DFT results

Within r²SCAN+rVV10, the reaction O-HfCl3* + OH → O-HfCl2(OH)* + Cl (ligand's substitution by a radical; following O-H* + HfCl4 → O-HfCl3* + HCl; the grafted Hf is bonded to one O and one OH of the surface) on SiO<sub>2</sub>(101) surface (α-cristobalite) bearing 4.9 OH/nm² as single silanols (1.63 nm² cell) (remark: not checked against measurements; a lower path may exist; an electron probably moves on adsorption; the saddle may be that of another motion; the surface has already gained unpaired spins) is found to have an activation barrier (from the adsorbed state) of 0.60 eV and an overall barrier (largest rise from any state to a later one, desorption included) of 0.96 eV.

Within optB88-vdW//r²SCAN+rVV10, tricarbonyl(trimethylenemethane)ruthenium adsorbed on a full inhibitor layer of trimethoxy(propyl)silane (bound by Si(nPr)(OMe)3 → SiC5H13O2* + CH3O*; 1.7 per nm²), less one molecule per cell, on bare TiN(100) surface (1.78 nm² cell) (remark: not checked against measurements) is found to have a molecular adsorption energy (negative if bound) of -1.53 eV.

Within B2GP-PLYP-D3(BJ)//ωB97X-D3(BJ), the gas-phase dissociation Nb(vinyl)F4 → NbF4 + C2H3 (remark: not checked against measurements) is found to have a bond dissociation energy at 0 K of 2.80 eV.

Within r²SCAN+rVV10, an inhibitor layer of butylphosphonic acid (bound by BuPO3H2 → PC4H10O3* + ½ H2) on clean Mo(110) surface (1.54 nm² cell, 0.7 molecules per nm²) is found to have a work function of 4.01 eV.

the gas-phase dissociation BH2(AsH3)⁻ (rearranged) → BH2⁻ + AsH3 was studied in ωB97M-V//ωB97X-D3(BJ) (remark: not checked against measurements; a ground state's spin is unsure), where its dissociation energy at 0 K equals 4.32 eV.

Within ωB97M-V//ωB97X-D3(BJ), the gas-phase dissociation HfCl4(C2H4) → HfCl3(C2H4) + Cl (remark: not checked against measurements) is found to have a bond dissociation energy at 0 K of 4.17 eV.

Within r²SCAN+rVV10, adsorbed SiH<sub>4</sub> on clean RuO<sub>2</sub>(110) (coverage 0.85 per nm², reacted: split into SiH2 (on O and Ru), H (on O) and H (on Ru), 2 Si-H bonds opened) (remark: this method missed its lab check; the slab's magnetism is unchecked; the slab's magnetism is probably much exaggerated; other products may be lower) is found to have a reactive adsorption energy from the gas (negative if exothermic) of -3.51 eV.

Within ωB97M-V//r²SCAN+rVV10, MoO2Cl2 adsorbed on a full inhibitor layer of acetylacetone (enol) (bound by Hacac + NH2* → C5H7O2* + NH3; 3.4 per nm²), less one molecule per cell, on amorphous Si3N4 with 4.3 NH2 and 4.3 NH per nm² (1.16 nm² cell) (remark: not checked against measurements; one patch of a glass that a learned potential made; the slab has a lower form) is found to have a molecular adsorption energy (negative if bound) of -1.03 eV.

Within PW6B95-D3(BJ) on a saddle from the learned potential OrbMol-v2, the gas-phase conversion of MoOF4 to MoO(HCOO)F3 via protonolysis by HCOOH with release of HF (remark: not checked against measurements; DFT didn't confirm this saddle) is found to have a transition-state electronic energy relative to the separated reactants (singlet path) of -36.5 kJ/mol.

a neutral N atom interacting with a neutral Pd atom in vacuum (lowest electronic state found, head-on collision, by centre-of-mass energy) was studied in scalar-relativistic CCSD(T) (remark: not checked against measurements), where its distance of closest approach (at 1 eV) equals 1.426 Å, its distance of closest approach (at 3 eV) equals 1.354 Å, its distance of closest approach (at 10 eV) equals 1.214 Å, its distance of closest approach (at 30 eV) equals 1.034 Å, its distance of closest approach (at 100 eV) equals 0.818 Å and its distance of closest approach (at 300 eV) equals 0.632 Å.

Within rev-vdW-DF2, an adsorbate layer of CN on NbSi<sub>2</sub>(10-12) with Si termination (1.53 nm² cell) is found to have a work function (0.7 per nm²) of 4.97 eV, a mean Bader charge per adsorbate (0.7 per nm²) of -1.42 e, a work function (2.6 per nm²) of 5.03 eV, a mean Bader charge per adsorbate (2.6 per nm²) of -1.95 e, a work function (3.9 per nm²) of 5.11 eV and a mean Bader charge per adsorbate (3.9 per nm²) of -1.99 e.

Within HSE06 on r²SCAN geometries, an In atom (neighbours O at 2.00, 2.15, 2.19, 2.20 and 2.26 Å; nearest metal Zn at 2.92 Å; 2.2 Å from the defect) at an O vacancy (charge +1; the missing O was bonded to 3 In and 1 Zn; nearest metals Zn at 1.8 Å, In at 2.2 Å, In at 2.3 Å, In at 2.5 Å and In at 3.6 Å) in amorphous In-Ga-Zn oxide (In:Ga:Zn = 5:1:3) (remark: a learned potential made the glass; it may ionize in a larger cell; this form is never the stable one in HSE06) is found to have a net s spin on the atom (in its PAW sphere) of 0.025 electrons, a net p spin on the atom (in its PAW sphere) of 0.027 electrons and a net d spin on the atom (in its PAW sphere) of 0.012 electrons.

Within B3LYP-D4/C-PCM, the 2nd TS for Si-Ge cleavage with OH⁻(aq) as the etching species and the SiH<sub>2</sub>(OH)-GeH<sub>3</sub> cluster standing in for SiGe (3 further explicit waters, etchant at 1 mol/L, associative path; at this point: Si-Ge breaks) is found to have a Si-Ge distance (bond to the leaving group) of 2.936 Å and a magnitude of the imaginary frequency of 61 cm-1.

Within rev-vdW-DF2, Al/Co-terminated CoAl(110) with adsorbed CH<sub>3</sub>N(C)CH<sub>2</sub>CH<sub>2</sub>N(CH)CH<sub>3</sub> is found to have a shortest bond from adsorbate C to surface Co of 1.85 Å, a shortest bond from adsorbate C to surface Al of 2.32 Å, a shortest bond from adsorbate N to surface Al of 2.05 Å, a longest C-N bond length within the adsorbate of 1.52 Å and a C-C bond length within the adsorbate of 1.55 Å.

molybdenum in place of an tantalum atom in amorphous Ru<sub>50</sub>Ta<sub>50</sub> (mean over sites) was studied in RPBE on r²SCAN geometries (remark: not checked against measurements; a learned potential made the glass; only 2 sites gave a value; sites were chosen for an easy hop of the host's atom), where its binding energy to a neighbouring Ta vacancy (positive if they attract) equals -0.06 eV and its barrier to hop into a neighbouring Ta vacancy equals 1.01 eV.

Si substituting for Mo at the tetragonal MoSi<sub>2</sub>(110)/Ti-terminated TiN(111) coincidence interface (substituting on the most open Mo site, one antisite atom per 0.71 nm², matched at 4:9 surface cells, rotated by 0.1°, TiN strained by 0.9% and 0.6%) was studied in r2SCAN (remark: not checked against measurements; an idealized interface, with no sites tried inside the TiN), where its segregation energy from a substitutional site in bulk MoSi2 (negative if bound) equals -4.19 eV.

wurtzite Al0.75Sc0.25N with Si on 6.25% of the cation sites and compensating vacancies on 2.08% of the cation sites ((0001) film at -3% biaxial strain, one quasi-random Al32Sc12Si3N48 cell) was studied in r²SCAN+rVV10, where its mean Born effective charge of Al (perpendicular to c) equals 2.61 e, its mean Born effective charge of Al (along c) equals 2.70 e, its mean Born effective charge of Sc (perpendicular to c) equals 3.05 e, its mean Born effective charge of Sc (along c) equals 3.24 e, its mean Born effective charge of Si (perpendicular to c) equals 3.17 e and its mean Born effective charge of Si (along c) equals 3.37 e.

Within scalar-relativistic ωB97M-V, a neutral W atom interacting with a neutral Re atom in vacuum (lowest electronic state found, relative to the separate atoms) (remark: not checked against measurements; lacks spin-orbit coupling, which matters here) is found to have an interaction energy (1.1 Å apart) of 160.2 eV, an interaction energy (1.2 Å apart) of 94.68 eV, an interaction energy (1.3 Å apart) of 54.80 eV, an interaction energy (1.4 Å apart) of 30.47 eV, an interaction energy (1.5 Å apart) of 15.81 eV and an interaction energy (1.6 Å apart) of 7.178 eV.

Within r²SCAN ΔSCF, a Ga atom (with a share of the trapped electrons; neighbours O at 1.92, 1.97, 2.00 and 2.10 Å; nearest metal Ga at 2.43 Å; 5.37 Å from the defect) at interstitial H (charge -1; as a hydroxyl; nearest metals Ga at 2.4 Å, Ga at 2.4 Å, Ga at 2.5 Å, Ga at 2.8 Å and Ga at 3.2 Å) in amorphous Ga2O3 (remark: not checked against measurements; a learned potential made the glass; metals trap two of the electrons, and in HSE06 such forms are almost never as stable as charge +1; includes a lasting rearrangement of the glass; without the cell's charged background, about 0.2 eV higher per unit of positive charge) is found to have a core-level Ga 2p binding-energy shift (relative to its element's mean in the defect-free film) of -0.78 eV.

a neutral Zn atom interacting with a neutral Hf atom in vacuum (lowest electronic state found, head-on collision, by centre-of-mass energy) was studied in scalar-relativistic MP2 (remark: not checked against measurements; lacks spin-orbit coupling, which matters here), where its distance of closest approach (at 30 eV) equals 1.368 Å and its distance of closest approach (at 100 eV) equals 1.094 Å.

Within HSE06, an adatom of H on free-standing monolayer WSe2 (2H) under 2% biaxial tension (remark: the same atoms are lower as another defect; such values missed their lab check) is found to have a transition level above valence band (+1/0) of 1.01 eV, a transition level below conduction band (+1/0) of 0.78 eV and a transition level relative to the vacuum level (+1/0) of -4.55 eV.

surface-bound CH<sub>3</sub>CH<sub>2</sub>CH<sub>2</sub> on (210)-oriented TiSi (silicon termination, axial lengths b < c < a) was studied in rev-vdW-DF2 (remark: this method missed its lab check), where its formation energy (against CH4(g) and H2(g)) equals 1.56 eV.

An I atom (bonded to 3 Ir of the surface) of reacted HI (split into I (on Ir) and H (on Ir)) on bare Ir(111) (coverage 0.98 per nm²) was studied in PBEsol ΔSCF on r²SCAN+rVV10 geometries (remark: its lab check passed, but had no case like this; other products may be lower), where its core-level I 3d5/2 binding energy (from the Fermi level, calibrated to one measured line) equals 619.99 eV.

Within PBE0-D3(BJ), the gas-phase reaction BaI2 → BaI + I (remark: not checked against measurements) is found to have a bond dissociation enthalpy at 298 K of 357.8 kJ/mol and a reaction entropy at 298 K and 1 bar of 108 J/(mol K).